DFT results

When the initial uptake of tetrakis(dimethylamido)hafnium after the inhibitor hexamethyldisilazane (100 Pa; a layer with a one-molecule gap in each cell wherever it stays) on bare W(110) versus amorphous Si3N4 with 4.3 NH2 and 4.3 NH per nm² (precursor at 10 Pa) is calculated with transition-state theory on rev-vdW-DF2//r2SCAN+rVV10 (no better than guessing on published processes) (remark: this method missed its lab check on sticking probabilities; first steps on ideal surfaces, not a film's selectivity; one patch of a glass that a learned potential made; the slab has a lower form; this approach missed its lab check on selectivity), the log10 of the relative uptake rate on W(110) versus Si₃N₄ at 150 °C is 3.1, the log10 of the relative uptake rate on W(110) versus Si₃N₄ at 250 °C is 2.7 and the log10 of the relative uptake rate on W(110) versus Si₃N₄ at 350 °C is 2.2.